Simulation summary

SrPd2As2P2 (Immm)
functional: HSE06 hybrid DFT
remark: doubtful: the cell and its end members may not have kept one structure
energy of mixing from SrPd2P4 and SrPd2As4 in the I4/mmm structure: 27.25 meV/atom